DFT results

Task: estimate the PBEsol result for PbMnMgF6 (space group P312) (remark: doubtful).
Answer: directional harmonic mean hole mass ⟨1/m_h*⟩⁻¹ 5.609 mₑ

Task: estimate the HSE06+D3 result for hexagonal Kr (space group P6₃/mmc, no. 194) (remark: doubtful).
Answer: directional harmonic mean hole mass ⟨1/m_h*⟩⁻¹ 2.977 mₑ

Q: What does LDA give for monoclinic ZrMoWO₈ (space group Cm, no. 8) (remark: doubtful)?
A: The directional harmonic mean hole mass ⟨1/m_h*⟩⁻¹ is 1.940 mₑ.

Q: What does EV93 give for orthorhombic CsMg₃CdBi₃ (space group Pmm2, no. 25)?
A: The directional harmonic mean hole mass ⟨1/m_h*⟩⁻¹ is 0.259 mₑ.

Task: estimate the r²SCAN result for MgCdZn3Se5 (space group Imm2).
Answer: directional harmonic mean hole mass ⟨1/m_h*⟩⁻¹ 0.356 mₑ

Q: What does HSE06+D3 give for monoclinic C₆H₁₄N₄O₆ (space group P2₁/c, no. 14) (+1.5% biaxial strain in the (100) plane) (remark: doubtful)?
A: The directional harmonic mean hole mass ⟨1/m_h*⟩⁻¹ is 6.028 mₑ.

Task: estimate the GFN1-xTB (tight binding) result for monoclinic B₆As₅Sb (space group Pm, no. 6) (-1% biaxial strain in the (100) plane).
Answer: directional harmonic mean hole mass ⟨1/m_h*⟩⁻¹ 0.204 mₑ, energy relative to the unstrained structure 3.113 meV/atom and avg. in-plane stress (+ = tension) -3.735 GPa

Q: What does PBEsol give for orthorhombic YAuSnS₃ (space group Cmcm, no. 63) (+1.5% biaxial strain in the (001) plane, other dimensions held)?
A: The directional harmonic mean hole mass ⟨1/m_h*⟩⁻¹ is 0.342 mₑ, the energy relative to the unstrained structure is 2.843 meV/atom and the avg. in-plane stress (+ = tension) is 1.345 GPa.